DFT results

Q: What does LDA give for PtCo4Ni3 [P3m1]?
A: The net spin moment is 1.07 μB per atom.

Q: What does TM give for FeCo4Ga [C2/m]?
A: The net spin moment is 1.47 μB per atom.

Q: What does BLYP give for TiTaFeRh [F-43m]?
A: The net spin moment is 0.34 μB per atom.

Task: estimate the HSE06 result for Li2MnSnSe4 [I-4] ((110) plane strained biaxially by +3%).
Answer: net spin moment 0.00 μB per atom

Q: What does TPSS give for Ni3In2 [P-3m1] (fixed Au3In2 cell)?
A: The net spin moment is 0.19 μB per atom.

Task: estimate the r²SCAN-L result for Co6PtPd [P4/mmm] (+2.4% uniaxial strain along [110]).
Answer: net spin moment 1.42 μB per atom

Task: estimate the HSE06+D3(BJ) result for W2V2SSe7 [P3m1].
Answer: net spin moment 0.17 μB per atom

Q: What does LDA give for CaMgCo2Si2 [P-3m1] (9 GPa)?
A: The net spin moment is 0.00 μB per atom.